Computed values

* amorphous Si3N4 with 4.3 NH2 and 4.3 NH per nm², reaction [C7H5O2]* + HfCl4 → Cl* + [C7H5O2]HfCl3 at a full inhibitor layer of benzoic acid (bound by PhCOOH + NH2* → C7H5O2* + NH3; 4.3 per nm²), less one molecule per cell,, 1.16 nm² cell: ωB97M-V//r2SCAN+rVV10 (remark: not checked against measurements; its edge-sharing tetrahedra may be unusually reactive; one patch of a glass that a learned potential made; the slab has a lower form) transition-state energy (relative to the separated reactants) 1.01 eV, activation barrier (from the adsorbed state) 1.74 eV, reaction energy (from the separated reactants to the adsorbed products) -0.16 eV, reaction energy (from the separated reactants to the separated products) 0.40 eV
* gas-phase reaction e + PbCl3 → PbCl2 + Cl⁺ + 2e: PBE0-D3(BJ)//ωB97X-D3(BJ) (remark: not checked against measurements) thermochemical threshold energy at 0 K 14.15 eV
* gas-phase reaction AlH2(NMe2) → AlH(NMe2) + H: CCSD(T)//PBE0-D3(BJ) (remark: not checked against measurements) bond dissociation enthalpy at 298 K 360.0 kJ/mol
* polar o-HfO2 with 6.25% of the cations replaced by Gd and 1.56% of the O sites left vacant as compensation, (001) film at 0% biaxial strain, one quasi-random Hf30Gd2O63 cell, single domain, axis 1 the long one and 3 along the polarization as counted from fluorite: LDA (remark: not checked against measurements) piezoelectric constant d33,f of a clamped film (along its normal) -3.85 pm/V
* Rh atom occupying an W site in amorphous WN, mean over sites: r²SCAN (remark: not checked against measurements; a learned potential made the glass; some hops differ from the host atom's; sites were chosen for an easy hop of the host's atom) binding energy to a neighbouring W vacancy (positive if they attract) -0.28 eV
* bare RuAl (110) substrate, C atom (in C14H17Ru; bonded to H, 2 C and Ru, and to Ru of the surface) of reacted Ru(EtCp)2 (split into C14H17Ru (on Al and Ru) and H (on Ru)), coverage 1.00 per nm²: r2SCAN ΔSCF on r2SCAN+rVV10 geometries (remark: its lab check passed, but had no case like this; other products may be lower) core-level C 1s binding energy (from the Fermi level, calibrated to one measured line) 284.41 eV
* the gas-phase dissociative ionization e⁻ + ScCl3(AsH3) → ScCl3 + AsH3⁺ + 2 e⁻: B2GP-PLYP-D3(BJ)//ωB97X-D3(BJ) (remark: not checked against measurements) thermochemical threshold energy at 0 K 10.59 eV
* gas-phase reaction SnH3Et → SnH3 + Et: a collision-limit estimate on ωB97M-V//PBE0-D3(BJ) (remark: not checked against measurements) log10 of an upper bound on the high-pressure rate constant in s⁻¹ (200 °C) -10.7, log10 of an upper bound on the high-pressure rate constant in s⁻¹ (300 °C) -5.6, log10 of an upper bound on the high-pressure rate constant in s⁻¹ (400 °C) -2.0
* amorphous InGaZnO4 (cooled at 270 K/ps), O atom (bonded to 1 In, 1 Ga and 1 Zn; 3.83 Å from the defect) (the higher in coupling of 2 such) at an O vacancy (charge +2; the missing O was bonded to 2 In and 1 Zn; nearest metals Zn at 2.0 Å, In at 2.5 Å, In at 2.6 Å, Zn at 2.8 Å and Zn at 3.0 Å): r²SCAN (remark: such values missed their lab check; a learned potential made the glass; includes a lasting rearrangement of the glass) quadrupole coupling C_Q of ¹⁷O 5.02 MHz, field-gradient asymmetry η 0.56
* conversion of PtCl2(CO)2* + SiH3* into PtCl(CO)2* + SiH3Cl* on the Si-terminated PtSi(011) slab (bulk cell with b < a < c): optB88-vdW//rev-vdW-DF2 (remark: the same calculation in rev-vdW-DF2 missed its lab check; a pose with a barely broken bond is lower; the barrier may be far too high, as the path may not begin at the reactant's lowest pose; further bonds break past the saddle) activation barrier from the separately adsorbed reactants 0.32 eV
* silicon (001) (clean, 2x1 reconstruction), band of the Si-H stretch of SiH bonded to three Si (one mode per cell) at the reacting site after the step SiH3CH3(g) → SiH2CH3* + H* (at neighbouring atoms of two dimers in one row (bare Si and bare Ge)), 2.4 nm² cell: PBEsol (remark: the product may have lower forms) harmonic wavenumber 2077 cm-1
* 4H-silicon carbide, iridium interstitial (Ir_i), net spin 0 μB at charge +1 and 1 μB at charge 0: r²SCAN mass-weighted displacement ΔQ between the charge states (+1/0) 3.48 amu^½ Å, largest displacement of an atom between the charge states (+1/0) 0.42 Å
* (10-14)-oriented FeCl2 surface, reaction Fe(PMe3)2* + 2 Cl* → Fe vacancy + FeCl2(PMe3)2(g) at a top Fe atom (originally bonded to 5 Cl), 1.50 nm² cell: r2SCAN+rVV10 (remark: not checked against measurements; includes a rearrangement of the surface; the vacancy's form may be peculiar to r2SCAN+rVV10) desorption energy of the etch product 1.71 eV
* gaseous ZrO, name: zirconium monoxide: ωB97M-V//ωB97X-D3(BJ) (remark: a ground state's spin is unsure; spin-contaminated; not a one-electron transition, so may not be a spectrum's first strong band) change in the cation's energy on relaxing from the neutral's geometry -0.03 eV
* native-oxide model for ruthenium consisting of a disordered RuO2 layer on Ru(0001) with 3.8 OH per square nanometre, reaction Ru(tmm)(CO)3 → Ru(tmm)(CO)2* + CO (Ru(tmm)(CO)3 = tricarbonyl(trimethylenemethane)ruthenium) at a full inhibitor layer of acetic acid (bound by AcOH + OH* → C2H3O2* + H2O; 3.8 per nm²), 1.57 nm² cell, gas at 10 Pa: transition-state theory on rev-vdW-DF2//r2SCAN+rVV10 (remark: not checked against measurements; from a constrained structure, not a true saddle; its electronic state is in doubt; one patch of a glass that a learned potential made; the true top may be higher; with estimated vibrations) log10 of the net rate per site in s⁻¹, ignoring competing reactions (150 °C) -15.2, log10 of the net rate per site in s⁻¹, ignoring competing reactions (250 °C) -12.5, log10 of the net rate per site in s⁻¹, ignoring competing reactions (350 °C) -10.7
* cubic boron arsenide, interstitial nitrogen diffusion, path: the lowest for long-range travel, charge -1: HSE06 (remark: a rival form or path lies close; not checked against measurements) lowest principal value of the saddle's elastic dipole less the ground state's orientation average (positive if it expands the crystal) -9.3 eV, middle principal value of the saddle's elastic dipole less the ground state's orientation average (positive if it expands the crystal) -0.2 eV, highest principal value of the saddle's elastic dipole less the ground state's orientation average (positive if it expands the crystal) 12.3 eV
* gas-phase unimolecular decomposition of the MoO2Cl2(AsH3) cation to MoOCl2(AsH3) + O⁺: ωB97M-V//ωB97X-D3(BJ) (remark: not checked against measurements; a ground state's spin is unsure) dissociation energy at 0 K 9.95 eV
* Ta in place of Si in the a-SiO2 stack between TaN(001) electrodes, with an added 4.0 O/nm², 2.2 Å from the electrode's outer plane at interface 1, at a site bonded to 4 O, 8.0×10¹³ per cm²: HSE06 (remark: one site in one model; the defect moves or rebonds away from this site; includes another atom's leaving its site; a hybrid's energy for a metal is a doubtful reference; not checked against measurements) formation energy at the electrode's Fermi level (against bcc Ta and Si) -0.16 eV
* surface reaction Ru(C2H5)(ads) + O(ads) → Ru(CH3CH)(ads) + OH(ads) on Ru(10-11): RPBE//rev-vdW-DF2 (remark: the barrier may be too low, as DFT didn't follow the whole path) activation barrier from the separately adsorbed reactants 1.68 eV
* H penetration into Ir(111), the most weakly bound atom of an adsorbed layer of 15.5 H atoms/nm² (9 per cell), with the others left on the surface, from its most stable site up to 2.15 Å deep to that 2.15 to 4.3 Å deep, no tunneling: RPBE + harmonic transition-state theory on rescaled rev-vdW-DF2 geometries and vibrations (remark: not checked against measurements) log10 of the rate constant in s⁻¹ (200 °C) 6.9, log10 of the rate constant in s⁻¹ (300 °C) 8.0, log10 of the rate constant in s⁻¹ (400 °C) 8.7
* aluminum (Al) (Fm-3m), free-standing [110] nanowire (d = 1.28 nm), 23 atoms per repeat: PBEsol on rescaled r2SCAN geometries (remark: not checked against measurements) excess energy over the bulk crystal (0 K) 0.352 eV/atom, excess energy per nominal surface area (0 K) 1.12 J/m²
* dissociation of Ta(CH3)3Cl2* into Ta(CH2)(CH3)2Cl2* and H* on N-terminated ε-TaN(10-11): RPBE//rev-vdW-DF2 (remark: this method puts whole depositions too far uphill) reaction energy (each species adsorbed separately) -0.98 eV
* isolated system of one neutral scandium atom and one neutral hafnium atom, lowest electronic state found, head-on collision, by centre-of-mass energy: scalar-relativistic PBE0 (remark: not checked against measurements; lacks spin-orbit coupling, which matters here) distance of closest approach (at 1 eV) 1.869 Å, distance of closest approach (at 3 eV) 1.753 Å, distance of closest approach (at 10 eV) 1.558 Å, distance of closest approach (at 30 eV) 1.335 Å, distance of closest approach (at 100 eV) 1.065 Å
* BN_ads → B_ads + N_ads on tetragonal-phase MoSi2(112), Si-terminated: harmonic transition-state theory on rev-vdW-DF2 (remark: this method missed its lab check on barriers; the surface itself rearranges; an adsorbed atom has sunk below the surface) log10 of the backward rate constant in s⁻¹ (300 °C, per site at unit coverages) 0.1